ordered Sn0.2Si0.8C [P3m1, #156], neutral carbon-site vacancy (site 4 of 5), 30-atom cell, from the pure elements by PW91 (remark: doubtful: it includes the strain energy of another functional's geometry) => defect formation energy 3.56 eV
ordered Hf0.5Ti0.5O2(100) surface [I-4m2, #119], 5.8 Å film by optB88-vdW => calculated band gap 2.54 eV [measured: Hf0.5Ti0.5O2 (orthorhombic, Pbcn): optical gap 3.42 eV (nanostructure, nanocrystalline sputtered film, allowed indirect transition, optical transmission)]
Nb3Sb [Pm-3n, #223], germanium substituting for antimony, 1 in 8 by DFT-r2SCAN => electronic density of states near the Fermi level (within about 0.4 eV) 0.761 states/eV per atom
Ni3Al4(001) surface [C2/m, #12], 13.7 Å film by RPBE => workfunction 4.28 eV
ZrO2 [Ccce, #68], niobium substituting for zirconium, under +1.5% of biaxial strain in the (110) plane, 1 in 8 by optB86b-vdW => total magnetic moment per cell 1 μB, largest atomic spin magnetic moment 0.801 μB
SiO2 [P213, #198], neutral oxygen-site vacancy (site 1 of 2), 24-atom cell, Si-rich by DFT-PBEsol (remark: doubtful: it includes the strain energy of another functional's geometry) => defect formation energy 0.91 eV
HfTi3S8 [P-3m1] by PBE+D3(BJ) => calculated band gap 0.00 eV
CuGaSeTe(010) surface [Cc, #9], 12.5 Å film by DFT-PBE => γ_surf 0.29 J/m^2